Computed values

Compound, Case, Functional, Remark, Result
splitting of an adsorbed C2H2 molecule into 2 CH adspecies on Mo(321), -, harmonic transition-state theory on r²SCAN+rVV10//rev-vdW-DF2, the same calculation in rev-vdW-DF2 missed its lab check on barriers, "log10 of the forward rate constant in s⁻¹ (200 °C) -0.5; log10 of the forward rate constant in s⁻¹ (300 °C) 1.9; log10 of the forward rate constant in s⁻¹ (400 °C) 3.7; log10 of the backward rate constant in s⁻¹ (300 °C, per site at unit coverages) 1.9; log10 of the reaction probability per collision from the gas (300 °C) 0.0"
reaction Ru(EtCp)* + O* → Ru(cyclo[C(CH2CH3)CCHCHCH])* + OH* on Ru(10-15), -, harmonic transition-state theory on rev-vdW-DF2, "this method missed its lab check on barriers; the barrier may be far too high, as the path may not begin at the reactant's lowest pose", "log10 of the forward rate constant in s⁻¹ (200 °C, per site at unit coverages) -2.4; log10 of the forward rate constant in s⁻¹ (300 °C, per site at unit coverages) 0.4; log10 of the forward rate constant in s⁻¹ (400 °C, per site at unit coverages) 2.3; log10 of the backward rate constant in s⁻¹ (300 °C, per site at unit coverages) 4.1"
reaction Rh(chd)* → Rh* + chd* on Rh(211), "chd: 1,3-cyclohexadiene", harmonic transition-state theory on rev-vdW-DF2, this method missed its lab check on barriers, "log10 of the forward rate constant in s⁻¹ (200 °C) 4.9; log10 of the forward rate constant in s⁻¹ (300 °C) 6.2; log10 of the forward rate constant in s⁻¹ (400 °C) 7.1; log10 of the backward rate constant in s⁻¹ (300 °C, per site at unit coverages) 5.9"
CH3CH2C(ads) → CH3CHC(ads) + H(ads) on Si-terminated TaSi2(10-12), -, harmonic transition-state theory on rev-vdW-DF2, this method missed its lab check on barriers, "log10 of the forward rate constant in s⁻¹ (200 °C) 6.4; log10 of the forward rate constant in s⁻¹ (300 °C) 7.5; log10 of the forward rate constant in s⁻¹ (400 °C) 8.3; log10 of the backward rate constant in s⁻¹ (300 °C, per site at unit coverages) 7.2"